Calculated properties

HfO2 (Pca21), La on Hf's site next to Ta on Hf's site, charge -3, spin 1/2, about C1 symmetry, nucleus: O with 4 Hf at 2.13 to 2.26 Å, 3.67 Å from the atom with the most spin
functional: HSE06 hybrid DFT
remark: the electron may be partly the host's own
smallest-magnitude principal value of the ¹⁷O hyperfine tensor: -3.25 MHz
intermediate-magnitude principal value of the ¹⁷O hyperfine tensor: -3.33 MHz
largest-magnitude principal value of the ¹⁷O hyperfine tensor: -7.36 MHz
core-polarization contribution to the ¹⁷O isotropic hyperfine coupling constant: 0.69 MHz